Simulation summary

According to LAK on r2SCAN geometries, an O atom (bonded to 3 In and 1 Zn at 2.02 to 2.30 Å) in non-crystalline In–Ga–Zn oxide with [In]:[Ga]:[Zn] = 10:1:1 (no defects, quench #6) (remark: such values missed their lab check; a learned potential made the glass) has a ¹⁷O NMR quadrupolar coupling parameter C_Q of 2.53 MHz.

At the r2SCAN+rVV10//rev-vdW-DF2 level, the reaction Ni(Me-amd)* + H* → Ni* + HMe-amd* on Al-terminated Ni2Al3(10-11) (HMe-amd: N,N'-dimethylacetamidine, Me-amd: N,N'-dimethylacetamidinate) (remark: this method puts whole depositions too far uphill) shows a ΔE$_{rxn}$ (species adsorbed separately) of 0.41 eV.

At the PBEsol level, the band of the Si-O stretch of OH bonded to Si (mixed with the motion of the slab's own bonds; the lower in wavenumber of 2 such; one mode per cell) at the reacting site before the step O-HfCl3* + HCOOH → O-HfCl2(O2CH)* + HCl (earlier: HfCl4 binds at O-H and loses Cl as HCl) on α-cristobalite SiO2(101) with 4.9 single silanols per nm² (1.6 nm² cell) (remark: not checked against measurements) shows a per-cell infrared absorption intensity for light polarized normal to the surface of 80 km/mol.

At the ωB97X-D3(BJ) level, the gas-phase addition reaction of WO$_2$Cl$_2$ with GeH$_4$ giving W(GeH$_3$O)(OH)Cl$_2$ shows a H–Ge distance in the product (broken bond) of 4.92 Å, a BO_Mayer(H–Ge) of the broken bond in the product of 0.00, a distance between the newly bonded H and O atoms in the product of 0.97 Å, a H–O Mayer bond order in the product (new bond) of 0.94, a distance between the newly bonded Ge and O atoms in the product of 1.81 Å and a Ge–O Mayer bond order in the product (new bond) of 0.86.

At the r2SCAN+rVV10 level, SiH$_2$I$_2$ adsorption on clean P4_2/mnm TiO$_2$(110) (not dissociated, surface concentration 0.87E14 cm-2) (remark: at best metastable, as a reacted form is lower in r2SCAN+rVV10) shows a shortest adsorbate–surface I–Ti distance of 3.30 Å, a largest I-Si bond length change, adsorbed minus free molecule of 0.012 Å and a largest Si-H bond length change, adsorbed minus free molecule of -0.005 Å.

According to RPBE at r2SCAN's lattice, the complex formed by a carbon dopant on a nitrogen site and a silicon dopant on an aluminum site in wurtzite aluminum nitride (P6$_3$mc) (defect charge +1, Cs point symmetry) has a C–Si bond length at the defect of 1.821 Å and an average distance between the defect Si atom and 3 neighboring N atoms of 1.788 Å.

According to DD-PBE0 on HSE06 geometries, vanadium (V, which isn't a vacancy) on Si's site next to interstitial F in 4H-SiC (P63mc) (4H polytype, charge -1, spin 1/2, on the hexagonal site of Si, about Cs symmetry, nucleus: Si with 1 F at 1.88 Å and 4 C at 1.91 to 1.94 Å, 3.08 Å from the atom with the most spin, mean of 2 alike) (remark: a mean over unlike nuclei or directions; the isotropic part lacks core polarization) has an A$_{iso}$(²⁹Si) of -27.4 MHz and a ²⁹Si anisotropic hyperfine parameter b (with A∥ = a + 2b) of -1.89 MHz.

According to RPBE, cobalt diffusion along the (10-12)[1-210] symmetric tilt grain boundary in hexagonal close-packed ruthenium (remark: the same calculation in r2SCAN missed its lab check) has an E$_m$ of the substitutional Co–Ru vacancy pair along [1-210] of 2.44 eV, an E$_m$ of the substitutional Co–Ru vacancy pair along [10-1-1] of 2.45 eV and a Co interstitial(cy) migration barrier along [1-210] of 0.71 eV.

At the optB88-vdW//rev-vdW-DF2 level, the reaction H2* + Cl* → HCl* + H* on Al-terminated Al3Ta(110) precovered with 8.6 Cl per nm² (in-plane cell area 1.4 nm²) (remark: not checked against measurements; the surface itself rearranges; an adsorbed state may be short-lived; the layer rearranges into a lower form than its reference; the layer has a lower arrangement that the search missed; may include a further rebuilding of the surface) shows a ΔE$_{rxn}$ (species adsorbed separately) of 0.23 eV.

According to one-shot HSE06 on r2SCAN+rVV10 orbitals and geometries, an unsupported w-ZnO(10-10) film (P6_3mc, 6 cation layers) (dopants in the surface cation layer: 1 Mg for Zn in a bare 2×1 cell of 34 Å²) (remark: not checked against measurements) has a solution energy (taking up rock-salt MgO and giving off wurtzite ZnO) of 0.169 eV per Mg.

At the r2SCAN+rVV10 level, the reaction Si-O + CH3OH → Si-OCH3 + H-O of one molecule with one Si-O bond in porous organosilicate glass (SiCOH) with two methyl groups to three Si (modelled as Si27C18O45H54) (at one 1.63 Å bond picked for a low product, with the attacked Si bonded to 3 O and 1 C, and the leaving O to 2 Si at an angle of 138° to the bond, with the molecule beside it, before it reacts) (remark: the glass is a bond-switching model) shows a distance of the departing oxygen atom from the attacked silicon atom of 1.64 Å, a distance between the attacked Si and the O of the molecule of 5.33 Å, a distance between the attacking molecule's oxygen and the transferring hydrogen of 0.97 Å and an O(leaving)–H(transferred) distance of 4.97 Å.

At the PBEsol ΔSCF on r2SCAN+rVV10 geometries level, a C atom (in CH3Al; bonded to 3 H and Al) of the adsorbed product of the step AlMe2* → AlMe* + Me* (earlier: AlMe3 monomer dissociates at its bond to Me) on bare Rh(111) surface (θ = 1.01 nm⁻²) (remark: its lab check passed, but had no case like this; the product may have lower forms) shows a C 1s BE (vs. E$_F$, one-point calibration to experiment) of 283.56 eV.

At the PBEsol on rescaled r2SCAN geometries level, a freestanding 0.97-nm-diameter nanowire oriented along the [100] direction of palladium monosilicide (PdSi) (Pnma) (periodic Pd$_{14}$Si$_{14}$ cell of 28 atoms, current parallel to the wire, at 300 K) (remark: not checked against measurements; partly reconstructed from the ideal cut) shows a conductance in the ballistic limit of 3.08 G₀, a ballistic conductance normalised to cross-sectional area of 0.326 ×10¹⁵ S/m², a bulk-normalized ballistic conductance per area of 0.539 and a σ/σ$_{bulk}$ (same constant τ) of 0.383.

According to DD-PBE0 on r2SCAN geometries, Pt_i in amorphous Al$_2$O$_3$ (q = +1, E$_F$ = E$_g$/2 above the VBM, average of the lowest-energy sites of all cells) (remark: not checked against measurements; a learned potential made the glass) has a solution energy relative to a free Pt atom of -1.91 eV.

According to B2GP-PLYP-D3(BJ)//ωB97X-D3(BJ), the gas-phase ion-pair formation e⁻ + GaCl2(hmds) → GaCl2⁻ + hmds⁺ (rearranged) + e⁻ (hmds: bis(trimethylsilyl)amido) (remark: not checked against measurements) has a thermochemical onset at 0 K of 6.63 eV.

At the r2SCAN+rVV10 level, the band of the bend of OH bonded to Hf and Ru (mixed with the antisymmetric Ru-C stretch of CH bonded to two C and Ru; the lower in wavenumber of 2 such; one mode per cell) at the reacting site after the step O-H* + Ru(EtCp)(dmpd) → O-Ru(EtCp)* + Hdmpd (dmpd = 2,4-dimethylpentadienyl) on hydroxyl-terminated monoclinic HfO$_2$(-111) with 2.3 terminal and 2.3 bridged OH per nm² (in-plane cell area of 1.3 nm²) (remark: such values missed their lab check in r2SCAN+rVV10; the product may have lower forms) shows a harmonic frequency of 392 cm^-1 and a harmonic wavenumber after deuteration (H → D) of 352 cm^-1.

At the rev-vdW-DF2 level, the reaction Cu(P(CH3)3)(acac)* → Cu(CH3C(O)CHC(CH2)O)(P(CH3)3)* + H* on Al-terminated θ-CuAl2(001) precovered with 2.7 CH3CH(CH2)CH3 per nm² (1.83 nm² cell, acac: acetylacetonate) (remark: the surface itself rearranges; the layer rearranges into a higher form than its reference, and a lower one may exist; the search may have missed a lower arrangement of the layer) shows a C-H bond length in the transition state (breaking bond) of 1.69 Å, a TS imaginary mode frequency with a frozen slab (absolute value) of 1153 cm^-1, a total net Bader charge of the adsorbed species in the TS geometry of -3.66 e and a zero-point vibrational energy correction to the forward reaction barrier of -0.21 eV.

According to r2SCAN, an O atom (bonded to 1 In and 3 Zn; 3.82 Å from the defect) at an O vacancy (charge +2; the missing O was bonded to 4 Zn; nearest metals Zn at 1.9 Å, Zn at 2.0 Å, Zn at 2.1 Å, Zn at 2.9 Å and Zn at 3.3 Å) in amorphous indium zinc oxide with an atomic In:Zn ratio of 1:5 (remark: such values missed their lab check; a learned potential made the glass) has a ¹⁷O NMR quadrupolar coupling parameter C_Q of 2.76 MHz and a η$_Q$ of 0.61.

According to DD-RSH-CAM, Co on Al's site in InAl3As4 (P-43m) (an ordered alloy) (remark: this charge state isn't settled) has a nearest-neighbour Co–As distance, charge state +1 of 2.51 Å, a Co off-site displacement, q = +1 of 0.00 Å, a nearest-neighbour Co–As distance, charge state 0 of 2.51 Å, a Co off-site displacement, q = 0 of 0.01 Å, a nearest-neighbour Co–As distance, charge state -1 of 2.50 Å and a Co off-site displacement, q = -1 of 0.00 Å.

According to LAK ΔSCF on r2SCAN geometries, an added O atom (bonded to 6 Ti at 2.15 to 2.27 Å; 4.2 Å into the electrode from the electrode's outer plane) at O on N's site (4.2 Å into the electrode from the electrode's outer plane) in a stack of TiN(001)/a-SiO$_2$/TiN(001) stack with 1.7 extra O atoms per nm² (remark: atoms' shifts narrowly missed their lab check; one small model of the interface; the shift's zero is unsure by a few tenths of an eV; includes this model's interface dipole) has an O 1s core-level shift relative to the mean binding energy 3 to 5.5 Å from the metal in defect-free amorphous SiO$_2$ of -1.31 eV.

According to HSE06, a dangling bond on a Ge atom back-bonded to three Ge atoms, with Cl added, near the interface between GeO$_2$ and Ge(001) (depth in Ge = 1.4 Å, relative to interface 2) (remark: one site in one model; the site was built around H, so may be tight; a lower structure may be missing; not checked against measurements) has an E$_{bind}$ of Cl (isolated-atom reference, positive = stable against loss of the atom), same charge 0 with and without the atom of 2.17 eV, a binding energy relative to an isolated Cl atom with the Fermi level at the Ge valence band maximum (positive = bound) of 2.17 eV, a binding energy referenced to a single Cl atom in vacuum (Fermi level midway between the Ge VBM and CBM, positive for exothermic binding) of 1.96 eV and a Cl binding energy with respect to the isolated atom, Fermi energy at the conduction-band edge of Ge (positive if binding is favourable) of 1.63 eV.

According to HISS, the complex formed by a fluorine dopant on an oxygen site and a fluorine interstitial in IGZO (InGaZnO$_4$) (P2/m) (ordered-cation cell, O site, neighbours 2 Ga + 2 Zn, d$_{avg}$ = 1.99 Å, M = 2 μB (q = +2), M = 1 μB (q = +1), metastable at q = +1) has a ΔQ in the one-dimensional configuration coordinate diagram (+2/+1) of 3.25 amu^½ Å and a peak atomic displacement for the +2/+1 charge-state pair of 0.19 Å.

According to r2SCAN, brittle cleavage parallel to the (111) crystallographic plane of niobium carbide (NbC) (Fm-3m) (cleaved between atomic layers 1.29 Å apart, one surface C-terminated and the other Nb-terminated) (remark: not checked against measurements; r2SCAN probably overstates the clean faces' magnetism; may depend on the slab's thickness) has a Griffith work of fracture after relaxation in a 1×1 in-plane cell (both fracture surfaces together) of 8.43 J m⁻².

At the RPBE-D3//r2SCAN+rVV10 level, DMA/GaP(110), bare surface (not dissociated, surface concentration 0.80E14 cm-2) (remark: the same calculation in r2SCAN+rVV10 missed its lab check) shows an adsorbate binding energy E$_b$ (more negative = stronger binding) of -1.35 eV.